DFT results

At the r2SCAN level, the C2Na2Pd (11-20) surface [P-3m1, no. 164] (film 4.5 angstroms in thickness) shows a CBM depth below vacuum of 1.75 eV.